Computed values

- (-111) face of monoclinic-phase HfO2 hydroxylated to 2.3 terminal and 2.3 bridging OH nm⁻² with 2.3 coadsorbed H2O nm⁻², surface O atom (bonded to 3 Hf, and to Hf of the adsorbate; 1.5 Å below the adsorbate-free surface's top heavy atom) beside reacted Hf(NMe2)4 (split into C6H19HfN3 (with H from the slab, on Hf and O) and C2H7N (with H from the slab, with no bond to the surface)), areal coverage of 0.76 per square nanometer: r2SCAN on r2SCAN+rVV10 geometries (remark: other products may be lower) ground-state partial charge on O from Bader analysis -1.37 e, O Bader charge (core-hole state, incl. hole charge) -0.83 e